Simulation summary

We ran vdW-DF2 on Cs₃TcO₄ (I4̄2m, No. 121) (remark: doubtful) and found that its direction-averaged hole mass m_h (harmonic mean) is 5.234 m0.